Within r²SCAN, TlCaBr3 (Pm-3m) is found to have a density of 4.486 g/cm³, a mean distance to the nearest neighbour of 3.053 Å, a lattice constant a of 5.638 Å and a mean distance from the Tl site to its 12 nearest neighbours of 3.987 Å.

AlSb was studied in GGA-PBE, where its bulk modulus equals 49 GPa. Measurements on AlSb (F-43m) find a bulk modulus of 57 GPa (zincblende, EDXD).

Within GGA-PBE, half-Heusler ZrCoSb (remark: without LO-TO splitting) is found to have a highest zone-center phonon frequency of 227 cm-1.

RhNiCu (I4mm) was studied in SevenNet-0 (machine-learned potential), where its bulk modulus equals 222 GPa.

Within LDA, Na2TaNbO6 (P4/mmm) (+3.6% [110] uniaxial strain) is found to have a lattice constant a of 3.949 Å, a lattice constant c of 7.811 Å, a density of 5.677 g/cm³, a mean distance to the nearest neighbour of 2.114 Å, a shortest distance from O to its first shell of neighbours of 1.951 Å and a longest distance from O to its first shell of neighbours of 1.975 Å.

B2 RuAl (Pm-3m) (-2.4% biaxial strain in the (001) plane) was studied in MACE-MPA-0 (machine-learned potential), where its energy relative to the unstrained cell equals 20.16 meV/atom and its mean in-plane stress, positive in tension equals -9.904 GPa.

Within LDA, Cs4GaVAs4 (I222) is found to have a net magnetic moment of 0.0 μB/atom.

Within r²SCAN, AlB2-type HfB2 (P6/mmm) (+0.8% [0001] uniaxial strain) (remark: without LO-TO splitting) is found to have a highest zone-center phonon frequency of 828 cm-1.